Task: estimate the RPBE ΔSCF on r²SCAN+rVV10 geometries result for a surface Co atom (bonded to 9 Co, and to C of the adsorbate; level with the adsorbate-free surface's top heavy atom) beside intact adsorbed RuCp2 on clean (0001) surface of cobalt (coverage 1.19 per nm²) (remark: its lab check passed, but had no case like this; partly dissociated, with a bond stretched by over 18%; at best metastable, as a reacted form is lower; about the mean of a spin-split line).
Answer: core-level Co 2p3/2 binding-energy shift (relative to the substrate's own line) -0.20 eV